Calculations on the point defect Al_Ge in GeO4Sn in No. 7 (1 out of 4) with r²SCAN yield a unit-cell parameter a of 5.247 Å, a b of 7.695 Å, a c of 5.116 Å, a mean dopant–neighbour distance over the 4 closest atoms of 1.745 Å and a ΔV_atom/V_atom of 2.062 %.
With PBE+D3(BJ), we obtain for the point defect Re_Mo (site 2 of 2) in Mo3S8W in No. 187 (dopant: Re, 16.7%) a unit-cell parameter a of 3.150 Å, a c of 24.07 Å, a mean dopant–neighbour distance over the 6 closest atoms of 2.393 Å and a ΔV_atom/V_atom of -0.343 %.
Calculations on a film, in (10-10) orientation, of Bi2LaLi3 (thickness ≈ 12 Å) with GGA-PBEsol yield a unit-cell parameter a of 4.698 Å, a b of 7.469 Å, an average nearest-neighbor distance of 2.856 Å and a distance between the outermost atomic planes of 11.02 Å.
With r²SCAN+D3(BJ), we obtain for PtS2Se2Zr in No. 6 a unit-cell parameter a of 5.953 Å, a b of 3.673 Å, a c of 6.040 Å, a mass density of 6.397 g cm⁻³, an average nearest-neighbor distance of 2.469 Å and a lattice parameter β (conventional cell) of 91.94 °.
Calculations on Al6Cu2Ru in No. 65 with GGA-PBEsol yield a unit-cell parameter a of 5.753 Å, a b of 17.46 Å and a c of 5.791 Å.
Calculations on HgTe2Zn in No. 156 with GGA-PBEsol yield a unit-cell parameter a of 4.434 Å and a c of 7.326 Å.
Calculations on a film, in (110) orientation, of BaTe (barium monotelluride) (thickness ≈ 10 Å) with GGA-PBEsol yield a unit-cell parameter a of 4.917 Å, a b of 6.953 Å, an average nearest-neighbor distance of 3.353 Å and a distance between the outermost atomic planes of 7.330 Å.
With GGA-PBEsol, we obtain for the point defect Al_Si (site 2 of 3) in Ge3N8Si3 in No. 6 (1 out of 6) a unit-cell parameter a of 7.858 Å, a b of 3.007 Å, a c of 7.924 Å, a mean dopant–neighbour distance over the 4 closest atoms of 1.829 Å and a ΔV_atom/V_atom of 1.715 %.